According to DFT-PBE, a (110) slab of TiVSi4 (F222) (4.1 Å slab) has an electronic DOS in a window of about ±0.2 eV centered on the Fermi energy of 0.700 states/eV per atom.

According to PBEsol+SOC, a (111) slab of YSn3 (Pm-3m) (5.3 Å slab) (remark: doubtful) has an electronic DOS in a window of about ±0.2 eV centered on the Fermi energy of 0.516 states/eV per atom.

At the DFT-PBE level, a (111) slab of tungsten (W) (4.6 Å slab) (remark: doubtful) shows an electronic DOS in a window of about ±0.2 eV centered on the Fermi energy of 0.597 states/eV per atom.

At the PBE+D3(BJ) level, a 2D sheet of VSnS4 (P2/m) (2-layer stack) shows an electronic DOS in a window of about ±0.2 eV centered on the Fermi energy of 0.381 states/eV per atom, a spin polarization near E_F of 72.59 % and a largest local spin magnetic moment μ_spin of 0.826 μ_B.

According to DFT (LDA), a (0001) slab of hcp rhodium (P6_3/mmc) (6.5 Å slab) has an electronic DOS in a window of about ±0.2 eV centered on the Fermi energy of 2.080 states/eV per atom.

According to DFT-PBE, the (001) surface of WGe2 (I4/mmm) (8.3 Å film) has an electronic DOS in a window of about ±0.2 eV centered on the Fermi energy of 0.665 states/eV per atom.

According to DFT-PBEsol, a (11-20) slab of WC-type vanadium nitride (P-6m2) (8.2 Å slab) has an electronic DOS in a window of about ±0.2 eV centered on the Fermi energy of 0.646 states/eV per atom.

According to rev-vdW-DF2, a 2D sheet of NbWS2Se2 (Cm) (1-layer slab) has an electronic DOS in a window of about ±0.2 eV centered on the Fermi energy of 0.555 states/eV per atom.

At the PW91 level, HfNbN2 (C2/m) shows an electronic DOS in a window of about ±0.2 eV centered on the Fermi energy of 0.341 states/eV per atom.

At the DFT-PBE level, TiAl3-type Pd3In (I4/mmm) (remark: doubtful) shows an electronic DOS in a window of about ±0.2 eV centered on the Fermi energy of 0.410 states/eV per atom.

At the DFT-r2SCAN level, the (101) surface of φ-AgIn2 (I4/mcm) (13.4 Å film) (remark: doubtful) shows an electronic DOS in a window of about ±0.2 eV centered on the Fermi energy of 0.363 states/eV per atom.

According to DFT (LDA), a (001) slab of orthorhombic iron tetraboride (4.5 Å slab) (remark: doubtful) has an electronic DOS in a window of about ±0.2 eV centered on the Fermi energy of 0.440 states/eV per atom.

According to DFT-PBE, WC-type molybdenum phosphide has an electronic DOS in a window of about ±0.2 eV centered on the Fermi energy of 0.391 states/eV per atom and an average Fermi velocity of 6.207 10⁵ m/s.

According to DFT-PBEsol, a (001) film of NiSi (about 11 Å thick) has an electronic DOS in a window of about ±0.2 eV centered on the Fermi energy of 0.371 states/eV per atom.

At the DFT-PBEsol level, Au4Al (R-3m) (remark: doubtful) shows an electronic DOS in a window of about ±0.2 eV centered on the Fermi energy of 0.316 states/eV per atom.

According to DFT-PBE, a (11-20) slab of Ti2CN (R-3m) (6.1 Å slab) has an electronic DOS in a window of about ±0.2 eV centered on the Fermi energy of 0.557 states/eV per atom.

At the DFT-PBEsol level, a (010) slab of Fe3Co (Cmmm) (4.0 Å slab) shows an electronic DOS in a window of about ±0.2 eV centered on the Fermi energy of 1.027 states/eV per atom, a spin polarization near E_F of -55.31 % and a largest local spin magnetic moment μ_spin of 2.735 μ_B.

At the DFT-r2SCAN level, a (11-20) slab of RuPt (P-6m2) (9.6 Å slab) (remark: doubtful) shows an electronic DOS in a window of about ±0.2 eV centered on the Fermi energy of 1.426 states/eV per atom.

According to PBE+D3(BJ), a 2D sheet of niobium diselenide (NbSe2) (P6_3/mmc) (2-layer stack) has an electronic DOS in a window of about ±0.2 eV centered on the Fermi energy of 0.888 states/eV per atom.

According to rVV10, the (001) surface of SnGe (Pmma) (18.8 Å film, hydrogen-capped) (remark: doubtful) has an electronic DOS in a window of about ±0.2 eV centered on the Fermi energy of 0.077 states/eV per atom.

At the SCAN level, ZrPtGe2 (Pmn2_1) shows an electronic DOS in a window of about ±0.2 eV centered on the Fermi energy of 0.390 states/eV per atom.

At the DFT-r2SCAN level, Ti4AgCu (P4/mmm) shows an electronic DOS in a window of about ±0.2 eV centered on the Fermi energy of 0.545 states/eV per atom.

According to DFT (LDA), Co2NiSi6 (P-3m1) has an electronic DOS in a window of about ±0.2 eV centered on the Fermi energy of 0.223 states/eV per atom.

According to DFT (LDA), a (0001) slab of ordered W0.25Mo0.75 (R-3m) (5.4 Å slab) has an electronic DOS in a window of about ±0.2 eV centered on the Fermi energy of 1.210 states/eV per atom.

At the WC level, a (100) slab of SrPd2As2 (P4/nmm) (6.7 Å slab) shows an electronic DOS in a window of about ±0.2 eV centered on the Fermi energy of 0.749 states/eV per atom.

At the DFT-PBE level, a (11-20) slab of molybdenum mononitride (MoN) (P6_3/mmc) (4.2 Å slab) (remark: doubtful) shows an electronic DOS in a window of about ±0.2 eV centered on the Fermi energy of 0.451 states/eV per atom.

According to DFT-PBE, a (010) slab of PdNiGe2 (Pmc2_1) (12.0 Å slab) has an electronic DOS in a window of about ±0.2 eV centered on the Fermi energy of 0.457 states/eV per atom.

At the DFT-r2SCAN level, the (100) surface of TiVSi2 (Immm) (3.4 Å film) shows an electronic DOS in a window of about ±0.2 eV centered on the Fermi energy of 0.864 states/eV per atom.

According to DFT-PBEsol, the (110) surface of TaTiC2 (P4/mmm) (8.8 Å film) has an electronic DOS in a window of about ±0.2 eV centered on the Fermi energy of 0.243 states/eV per atom.

According to DFT-PBEsol, a (110) thin film of tantalum carbide (TaC) (thickness ~9 Å, V replacing the outermost Ta atoms) has an electronic DOS in a window of about ±0.2 eV centered on the Fermi energy of 0.437 states/eV per atom.

At the WC level, a (11-20) slab of ZrWC2 (P-6m2) (9.1 Å slab) shows an electronic DOS in a window of about ±0.2 eV centered on the Fermi energy of 0.602 states/eV per atom.

At the RPBE level, a (10-10) film of SnCu (about 7 Å thick, with Al for the outermost Sn) shows an electronic DOS in a window of about ±0.2 eV centered on the Fermi energy of 0.435 states/eV per atom.